Simulation summary

Calculations on tetragonal AlPdCaSi2 [I-4m2, No. 119] (+3.6% biaxial strain in the (100) plane, other dimensions held) with r²SCAN (remark: without LO-TO splitting) yield a maximum zone-center phonon frequency (no LO-TO splitting) of 364 cm-1.